First-principles data

substitutional Si at the Σ5(310)[001] symmetric tilt grain boundary in fcc Cu, one Si atom per 0.20 nm² of GB area, tension normal to the GB at 0 K, lateral lattice parameters fixed, 40-site bicrystal, minimum width 3.6 Å, GB spacing 12 Å; r2SCAN (remark: not checked against measurements); change in ideal tensile strength (ITS) with respect to the undoped grain boundary: -14.2 %